First-principles data

alpha-Al2O3 (space group R-3c), Ca on Al's site next to Zr on Al's site, in its lowest form at each charge / HSE06 (remark: the supercell may bias an open shell's anisotropy; not checked against measurements) / dΔE_f/dε for (001) in-plane biaxial strain (positive in tension), q = -1, εF = 0 at the VBM: -865 meV/% / strain derivative of the defect formation energy under uniaxial tension along [100], charge state -1, Fermi level at the VBM: -303 meV/%